First-principles data

formula; symmetry; system; theory; average volume per atom [Å³/atom]
ordered Sc0.5Al0.5N; #10; -; LDA; 10
ordered In0.6Al0.4As0.2Sb0.8; #160; at 1 GPa; HSE12; 31